Simulation summary

Task: estimate the DFT (LDA) result for Mg as a dilute alloying solute in monoclinic Hf<sub>3</sub>ZrN (Cm).
Answer: heat of solution of magnesium on the zirconium sublattice 0.52 eV, Zr-site substitutional solution enthalpy of Mg at solute saturation 0.53 eV and change in supercell volume on replacing one zirconium atom with magnesium -1.2 Å^3